As₂GaIn₂P (space group I4̄m2) by DFT (PBE) → lattice constant a 4.216 Å, lattice constant c 17.94 Å, density 5.002 g/cm³, mean distance to the nearest neighbour 2.551 Å
Cd₂MoO₇Si (space group Cm), -3% uniaxial strain along [010] by MACE-MPA-0 (machine-learned potential) → energy relative to the unstrained cell 2.138 meV/atom, uniaxial stress, positive in tension -1.574 GPa
CsF₁₃Sb₄ (space group I4̄) by PBE+D3(BJ) → calculated band gap 4.4 eV
Au₂Y (space group P6/mmm), at 3 GPa by DFT (PBEsol) (remark: doubtful) → mean Fermi velocity 5.268 10⁵ m/s
ordered LiCd₀.₅Zn₀.₅P (space group R3m), -4.5% uniaxial strain along [1-100], other dimensions held by HSE06@PBE → calculated band gap 1.6 eV
GeSe (space group P6₃mc) by rev-vdW-DF2 → density 4.408 g/cm³, mean distance to the nearest neighbour 2.613 Å, lattice constant a 4.754 Å, lattice constant c 5.836 Å, shortest distance from Ge to another atom 2.613 Å [experiment: GeSe (Pnma): density = 5.6 g/cm³]
hcp K (space group P6₃/mmc) by DFT (PBEsol) (remark: doubtful) → energy relative to the bcc structure -7.43 meV/atom
AlBN₂ (space group P3̄m1) by r2SCAN+rVV10 → lattice constant a 2.579 Å, density 2.518 g/cm³, mean distance to the nearest neighbour 1.788 Å